## SiGe (space group F-43m) doped with 3.7×10²⁰ cm⁻³ In occupying 1.56% of the Si sublattice, non-SOC calculation, ordered alloy host at its undoped r2SCAN lattice constants, periodic neutral impurity array
DFT (r2SCAN) results
remark: the same calculation in HSE06 missed its lab check
optical m* for p-type carriers: 0.319 m₀
unscreened plasma frequency: 1.26 eV